crystal & symmetry & system & functional & remark & result \\
\hline
gaseous AlMe2(NSi2H6) & - & name: (disilylamido)dimethylaluminium & B2GP-PLYP-D3(BJ)//ωB97X-D3(BJ) & - & vertical IE 9.63 eV \\
bare Ru(0001) & - & reaction Ru(EtCp)(NC4H4) → C11H12NRu* + H* (by C-H scission; Ru(EtCp)(NC4H4) = (ethylcyclopentadienyl)(pyrrolyl)ruthenium) at a full inhibitor layer of butanethiol (bound by BuSH → C4H9S* + ½ H2; 5.7 per nm²), less one molecule per cell,, 1.57 nm² cell, gas at 10 Pa & transition-state theory on rev-vdW-DF2//r2SCAN+rVV10 & not checked against measurements; an unconfirmed saddle; with estimated vibrations & Arrhenius activation energy of the reaction from the adsorbed state at 250 °C 1.23 eV; log10 of the rate constant from the adsorbed state in s⁻¹ at 250 °C 0.8; lg(k_rev/s⁻¹), T = 250 °C 4.5; decadic logarithm of the reaction probability per incident molecule at 250 °C -12.8 \\
aqueous-phase addition reaction [WO₄]²⁻ + C₄H₆O₆ → [WO₂(C₄H₃O₆)(OH)(H₂O)]²⁻ & - & ligand, in any protonation state: L-tartrate & PBE0-D3(BJ)/SMD//B3LYP-D4 with 12 explicit outer waters & not checked against measurements, and ωB97M-V/SMD's mean absolute error on binding constants is 1.8 log units & log10 equilibrium constant (25 °C) 6.2 \\
tetragonal molybdenum disilicide (MoSi₂) & I4/mmm & Al-on-Mo substitution (AlMo) & r2SCAN meta-GGA & - & relaxation volume V_rel calculated with a supercell of 225 lattice sites 3.5 Å3; separation between the defect atom and its nearest Si neighbour 2.65 Å; Bader net charge of the aluminum atom forming the defect 2.01 e \\
glassy InGaZnO₄ & - & O atom (bonded to 3 In and 1 Zn; 3.10 Å from the defect) at interstitial H (charge -1; as a hydroxyl; nearest metals Ga at 2.7 Å, In at 2.8 Å, In at 2.8 Å, Zn at 2.9 Å and In at 2.9 Å) & r2SCAN meta-GGA & such values missed their lab check; a learned potential made the glass; it may ionize in a larger cell; metals trap two of the electrons, and in HSE06 such forms are almost never as stable as charge +1 & NQCC C_Q for ¹⁷O -2.55 MHz; EFG asymmetry parameter η 0.70 \\
α-arsenic(III) telluride & C2/m & Ga-on-As substitution (GaAs), on the 4i site with 6 Te neighbours at a mean 2.88 Å & r2SCAN+rVV10 & - & minimum Ga–Te interatomic distance in charge state 0 2.61 Å; magnitude of the Ga displacement from its lattice site for defect charge 0 0.81 Å \\
4H-silicon carbide & P6₃mc & Ti-on-Si substitution next to a C vacancy defect (TiSi–VC), on the hexagonal site of C and the quasi-cubic site of Si, net spin 1 μB at charge +1 and 0 μB at charge 0 & r2SCAN meta-GGA & the spin is unsure; a lower electronic state was found; such energies were too low in their lab check & E_em for electron capture at q = +1 (vertical, if radiative) 1.18 eV; Franck-Condon photoionization energy for electron release from charge 0 2.01 eV; vertical photoluminescence energy for hole capture at charge 0 0.59 eV; E_opt (vertical), hole photoionization to the valence band from charge +1 1.42 eV \\
Ce-doped polar orthorhombic ZrO₂ (Pca2₁) with Ce on 9.38% of cation sites & - & stress-free, one quasi-random Zr29Ce3O64 cell, single domain, axis 1 the long one and 3 along the polarization as counted from fluorite & DFT-LDA & not checked against measurements & elastic tensor component C44 81 GPa; elastic tensor component C55 84 GPa; elastic tensor component C66 118 GPa \\
amorphous Al2O3 with 7.2 OH per nm² & - & MoO2Cl2 adsorbed on a full inhibitor layer of pivalic acid (bound by tBuCOOH + OH* → C5H9O2* + H2O; 3.6 per nm²), less one molecule per cell,, 1.11 nm² cell & transition-state theory on ωB97M-V//r2SCAN+rVV10 & not checked against measurements; one patch of a glass that a learned potential made; the slab has a lower form; with estimated vibrations & Arrhenius activation energy for molecular desorption (400 °C) 0.97 eV; common logarithm of k_des in s⁻¹ for the molecularly adsorbed species leaving intact at 250 °C 7.9; common logarithm of k_des in s⁻¹ for the molecularly adsorbed species leaving intact at 400 °C 10.0; common logarithm of k_des in s⁻¹ for the molecularly adsorbed species leaving intact at 550 °C 11.3 \\
α-Ga2O3 & R-3c & Zn on Ga's site, charge -1, no free-carrier scattering, averaged over directions & HSE06 (partly with r2SCAN force constants) + T-matrix and Boltzmann transport & the same calculation in r2SCAN missed its lab check on dopants that give free carriers; the defect's scattering is probably a little low & critical defect density n_c for a 10% loss of lattice thermal conductivity (LTC) at room temperature 5.3e+20 cm^-3 \\
hexagonal tantalum mononitride (TaN) & P-6m2 & neutral Ta vacancy defect (VTa), removed Ta referred to the pure element & r2SCAN+rVV10 on rescaled r2SCAN geometries & not checked against measurements & formation energy E_f 3.87 eV \\
N_Se–V_Se complex with both defects in the same Se plane of free-standing monolayer 2H-MoSe₂ & - & - & HSE06 hybrid DFT & may be a broken-symmetry spin state; such sites, shapes and spins missed their lab check & total magnetic moment (spin only) in charge state -2 1 Bohr magnetons \\
α-cristobalite SiO₂(101) with a surface NH₂ density of 4.9 nm⁻² & - & band of the rock of NH2 bonded to Si (mixed with the motion of the slab's own bonds; Si-N stretch of NH2 bonded to Si; 9 modes per cell), 1.6 nm² cell & r2SCAN+rVV10 & such values missed their lab check in r2SCAN+rVV10; one of several forms of this termination & ν̃_harm of the band's lowest-wavenumber component 908 cm-1; harmonic wave number of the uppermost mode in the band 923 cm-1 \\
the gas-phase reaction CH3CH2NHCH3 → CH3CH2NH + CH3 & - & - & a collision-limit estimate on PBE0-D3(BJ) with Lindemann falloff & not checked against measurements & common logarithm of an upper bound to k in s⁻¹ at 300 °C, N₂ bath gas at 100 Pa -11.4 \\
Ti at the Σ3(111)[1-10] symmetric tilt CTB of fcc Rh & - & substituting for Rh, 1.33 solute atoms per nm² & r2SCAN meta-GGA & - & minimum Ti-Rh distance 2.66 Å; Bader charge of the Ti solute 1.55 e; change in grain boundary normal expansion with respect to the clean boundary 0.01 Å \\
SOCl2 adsorbed on bare W(110) & - & coverage 0.88 per nm², reacted: split into S (on W), O (on W) and 2 × Cl (on W), 1 S-O and 2 S-Cl bonds opened & vdW-DF2 & the same calculation in r2SCAN+rVV10 missed its lab check & reactive adsorption energy relative to the gas-phase molecule (negative = exothermic) -9.95 eV \\
CuAl & C2/m & (310) surface, outer planes as cut: Cu/Al2/Al/Cu at depths of 0.0/0.4/0.5/0.9 Å, axes: 12.1 × 4.1 × 6.9 Å & optB88-vdW//rev-vdW-DF2 & not checked against measurements & electron work function 4.62 eV \\
gaseous ZrH2F2 & - & name: difluorodihydridozirconium & PBE0-D3(BJ)//ωB97X-D3(BJ) & not checked against measurements & vertical IE 11.13 eV; IP_ad (cation rearranges during geometry optimization) 8.56 eV; EA (vertical) 0.51 eV; adiabatic electron affinity (EA_a) 0.80 eV; vertical detachment energy (VDE) of the anion 1.17 eV \\
amorphous 1:3:2 indium-gallium-zinc oxide & - & Ga atom (bonded to 4 O; 3.03 Å from the defect) at an O vacancy holding one H (charge +1; as H on metal; the missing O was bonded to 1 In, 1 Ga and 1 Zn; nearest metals Zn at 1.7 Å, Ga at 2.0 Å, In at 2.6 Å, Ga at 3.1 Å and Ga at 3.2 Å) & r2SCAN meta-GGA & such values missed their lab check; a learned potential made the glass & nuclear quadrupole coupling constant C_Q of ⁷¹Ga 21.1 MHz; EFG asymmetry parameter η 0.74 \\
AlN(10-10), with one F on each top Al and one H on each top N & - & etch step *AlF + *N + HF(g) + HF(g) → *AlF-F + *N-H + HF(g) (HF splitting its H-F bond over AlF and N, with a second HF as the proton's relay), 0.93 nm² cell & rev-vdW-DF2//r2SCAN+rVV10 & not checked against measurements; a higher saddle may lie on the way; the saddle covers only a later part of the step & E_act (adsorbed reactants → TS) 1.60 eV; E_TS (relative to separated reactants) 0.66 eV \\
amorphous In-Zn oxide (In:Zn = 5:1) & - & Zn atom (bonded to 4 O; 3.99 Å from the defect) at an O vacancy holding one H (charge -1; as H on metal; the missing O was bonded to 3 In; nearest metals In at 1.9 Å, In at 2.0 Å, In at 2.4 Å, In at 2.7 Å and Zn at 4.0 Å) & LAK on r2SCAN geometries & such values missed their lab check; a learned potential made the glass; the structure isn't a minimum in HSE06; it may ionize in a larger cell; metals trap two of the electrons, and in HSE06 such forms are almost never as stable as charge +1 & zinc-67 quadrupolar coupling C_Q -18.9 MHz \\
one N atom replacing one O atom in amorphous In-Ga oxide (In:Ga atomic ratio 2:1) & - & at an O site originally bonded to Ga at 1.87 Å, Ga at 1.89 Å, In at 2.41 Å, In at 2.47 Å, Fermi level at the conduction band minimum, against ½N2 and ½O2 & DD-PBE0 & a learned potential made the glass; not checked against measurements, and a related check on crystals missed; one site in one model & energy required to form the defect in charge state +1 6.13 eV; energy required to form the defect in charge state -1 2.84 eV \\
outward B diffusion at TaSi₂(10-12) (Si-terminated) & - & 1.0 B atoms/nm², from its most stable site up to 2.15 Å deep to that on the surface & RPBE + harmonic transition-state theory on rescaled rev-vdW-DF2 geometries and vibrations & not checked against measurements & rate constant at 200 °C expressed as log₁₀(k/s⁻¹) 3.0; rate constant at 300 °C expressed as log₁₀(k/s⁻¹) 4.8; rate constant at 400 °C expressed as log₁₀(k/s⁻¹) 6.0 \\
atomic O adsorbed on amorphous Si2N2O with 1.7 NH2, 3.4 OH and 3.4 NH per nm² & - & coverage 0.85 per nm² & r2SCAN+rVV10 & one small patch, and a learned potential made the glass; the surface is metastable, as it has a lower form; a bond of the surface opens & net atoms-in-molecules (Bader) charge on the adsorbate -1.03 e; adsorption-induced change in vacuum level, ΔE_vac 0.08 eV; adsorbate spin magnetic moment from Hirshfeld partitioning (absolute value) 0.00 Bohr magnetons \\